Calculated properties

| Formula | Space group | Functional | Density [g/cm3] | Signed distance to the hull of all other phases (positive above) [meV/atom] | Cohesive energy of the solid [eV atom⁻¹] |
|---|---|---|---|---|---|
| Ba2ZrSe4 | P42/ncm, #138 | r²SCAN+rVV10 | 5.16 | 43 | 5.09 |
| SrCaTi2O6 | Pmc21, #26 | r²SCAN+rVV10 | 4.61 | 14 | 6.61 |